{"compound": "low-density amorphous structure of InGaZnO4 at 5.24 grams per cubic centimetre", "system": "O atom (bonded to 2 Ga and 1 Zn at 1.81 to 1.97 Å), defect-free, quenched sample 3", "method": "r²SCAN", "remark": "such values missed their lab check; a learned potential made the glass", "quadrupole coupling C_Q of ¹⁷O [MHz]": 5.18, "field-gradient asymmetry η": 0.83}